Calculations on the acetic acid attack in water that cleaves the Mo–O bond of a MoO2(OH)-OMoO2OH cluster used to model MoO3 (3 further explicit waters, etchant at 1 mol/L, a second alternative to the lowest path found, a path on which the metal first binds the new group) with LC-ωPBE-D3(BJ)/SMD//B3LYP-D4 (remark: this method missed its lab check; the metal has fewer neighbors than in many solids, so may react far more easily than its film; the metal may hold too few waters; ωB97M-V's barriers on metals are below measured ones; forms with a further bridge, which can be much lower, were left out) yield a Gibbs free energy barrier at 25 °C (largest rise from the reactants or any preceding minimum) of 56.0 kJ mol⁻¹.